Calculated properties

## AuNNiSr2 [P4/mmm, tetragonal]
r²SCAN results
bulk resistivity × MFP, c direction: 10.67 10⁻¹⁶ Ω m²